When a nearest-neighbor N_Si–Au_Si pair in silicon (charge 0, spin 1, about C3v symmetry, nucleus: Si with 4 Si at 2.34 to 2.36 Å, 3.84 Å from the atom with the most spin, mean of 6 alike) is calculated with DFT-HSE06 (remark: the ground state is unsure), the spin density integrated over the atom's Voronoi cell is 0.043 electrons, the integrated s spin density inside the atomic PAW sphere is 0.002 electrons, the p-orbital spin population in the atom's PAW sphere is 0.011 electrons and the integrated d spin density inside the atomic PAW sphere is 0.004 electrons.